Q: What does mBEEF give for the manganese gallium silicide Mn₂Ga₂Si (P3̄m1) (antiferromagnetic order between adjacent (112̄0) planes)?
A: The N(E) within ~0.4 eV of EF is 0.557 states/eV per atom and the largest on-site spin moment is 2.615 μ_B.

Task: estimate the r2SCAN+D3(BJ) result for CuClI (P-1) (+1.5% uniaxial strain along [100]).
Answer: maximum first-shell bond length around chlorine 2.307 Å and ⟨ε⊥⟩ -0.296 %

Task: estimate the MS1 result for the lead zirconium oxide Pb₂ZrO₄ (I4/mmm).
Answer: cell volume per atom 15.8 Å³ per atom

Q: What does MACE-MPA-0 (machine-learned potential) give for K₃Ba₆SbAs₂O₃ (C2/m)?
A: The ΔHf is -1.47 eV atom⁻¹.

Task: estimate the HSE12s result for PtPd2NiGe4 (Pm) (+4.5% uniaxial strain along [001]).
Answer: calculated VBM–CBM gap 0.00 eV

Task: estimate the PBEsol+DMFT result for the Nb-Pt compound NbPt₃ (I4/mmm).
Answer: maximum PM-phase persistent d-shell moment 0.109 μ_B, max. instantaneous d moment 1.707 μ_B and effective mass enhancement 1.058

Task: estimate the DFT (LDA) result for the Zr-W-Cr compound Zr₂W₃Cr (R3̄m) (remark: doubtful: it includes the strain energy of another functional's geometry).
Answer: ΔHf -0.07 eV atom⁻¹

Task: estimate the DFT-HSE06 result for GeBi2Te4 (R-3m) (-1.2% uniaxial strain along [11-20]).
Answer: calculated VBM–CBM gap 1.05 eV
As measured, unstrained GeBi2Te4 (trigonal, R-3m) has a band gap of 0.19 eV.